DFT results

rVV10 predicts that MgPSe3 (R-3, #148) has a calculated lowest direct band-gap energy E_dir of 1.919 eV.
PBEsol gives a neutral La antisite on the Y site (La_Y) in LaYInGa (P4mm, #99) (supercell size: 32 atoms, reference: pure elements) an E_form of 0.3 eV.
r2SCAN+rVV10 gives an Ag2HgSI2(100) slab (Cmc2_1, #36) (6.8 Å slab) an E_vac − E_CBM of 4.1 eV.
r2SCAN+D3(BJ) gives Ac3O4I (P4/mmm) a calculated largest spacing between adjacent energy levels near the Fermi level of 3.219 eV and a calculated energy gap between occupied and unoccupied states of 3.219 eV.
PBEsol+DMFT gives AgRhGeS4 (Imma, #74) a maximum dynamically screened moment of a d shell in the paramagnetic state of 0.009 μB and a maximum short-time (τ = 0) d-shell moment of 1.191 μB.
HSEsol predicts that In3P2As (P6_3mc, #186) has a calculated lowest direct band-gap energy E_dir of 0.889 eV.
vdW-DF3-opt2 gives a PdGaO2(11-20) slab (R-3m, #166) (4.4 Å slab) a WF of 4.7 eV.
MACE-MPA-0 (machine-learned potential) gives BaSr2Ag12 (Fmmm, #69) a volume of 25 Å³/atom.